DFT results

| crystal | symmetry | case | method | remark | result |
|---|---|---|---|---|---|
| HfO2 | Pca21 | Sr on Hf's site next to Ti on Hf's site, in its lowest form at each charge | DFT-HSE06 | the pair may not be bound; the supercell may bias an open shell's anisotropy; not checked against measurements | formation enthalpy change ΔH_f of the defect (q = -4, E_F = E_VBM) at -1.5% hydrostatic volumetric strain 415 meV; formation enthalpy change ΔH_f of the defect (q = -4, E_F = E_VBM) at +1.5% hydrostatic volumetric strain -395 meV; formation energy at -2% (001) biaxial strain relative to the unstrained crystal, charge state -4, Fermi level at the valence band maximum 497 meV; formation energy at +2% (001) biaxial strain relative to the unstrained crystal, charge state -4, Fermi level at the valence band maximum -603 meV; ΔE^f (q = -4, E_F = E_v, σ ∥ [100], ε = -1%) 20 meV; ΔE^f (q = -4, E_F = E_v, σ ∥ [100], ε = +1%) -25 meV |
| a-SiO2 with 4.1 surface OH sites per nm² | - | band of the Hf-O stretch of OH bonded to Hf (mixed with the motion of the slab's own bonds; the lower in wavenumber of 2 such; one mode per cell) at the reacting site after the step O-H* + O-Hf(OH)3* → (O)2Hf(OH)2* + H2O (earlier: HfCl4 binds at O-H and loses Cl as HCl, then H2O replaces the grafted group's Cl with OH, releasing HCl (three times)), 1.5 nm² surface cell | rev-vdW-DF2 | one small patch, and a learned potential made the glass; the product may have lower forms | average length of the stretching bonds 1.989 angstrom |
| diamond cubic Si | No. 227 | S_Si-In_Si associate, charge 0, spin 1/2, about C3v symmetry, nucleus: Si with 3 Si at 2.34 to 2.35 Å and 1 S at 2.39 Å, with the most spin, mean of 3 alike | PBEsol on HSE06 geometries | probably depends on the cell's size | Voronoi spin population of the atom 0.093 electrons |
| alpha-Al2O3 | No. 167 | Mg_Al-Ca_Al associate, charge -1, spin 1/2, about C1 symmetry, nucleus: Al with 6 O at 1.82 to 1.98 Å, 1.92 Å from the atom with the most spin | PBEsol on HSE06 geometries | the isotropic part lacks core polarization | isotropic component of the aluminum-27 hyperfine interaction -13.5 MHz; ²⁷Al anisotropic hyperfine constant b (A∥ = a + 2b) 0.68 MHz |